Relaxed structures from a DFT study of these cases:
- cleavage on the (110) plane of CuBe (Pm-3m)
- the (110) surface of CuBe (Pm-3m); cut between atomic planes 1.89 Å apart, with Cu and Be outermost on both sides

They can include metastable forms, forms that only their symmetry keeps from distorting, and reference structures, such as a clean host or a free molecule. Many lattices were held, and may come from another functional. Learned potentials proposed many of the starting structures, and made any amorphous part.

A slab (9 Be and 9 Cu atoms), relaxed in r2SCAN with the first 6 atoms held:
18
Lattice="2.6718 0 0 0 3.7785 0 0 0 27.6" pbc="T T F"
Cu 0 0 11.918
Be 1.336 1.889 11.918
Be 1.336 0 13.807
Cu 0 1.889 13.807
Cu 0 0 15.696
Be 1.336 1.889 15.696
Be 1.336 0.012 6.297
Cu 0 1.9 6.284
Be 1.336 1.894 8.112
Cu 0 0.004 8.171
Be 1.336 0.003 10.048
Cu 0 1.892 10.014
Cu 0 1.876 17.602
Be 1.336 3.763 17.567
Cu 0 3.776 19.442
Be 1.336 1.886 19.507
Be 1.336 0.004 21.316
Cu 0 1.893 21.334
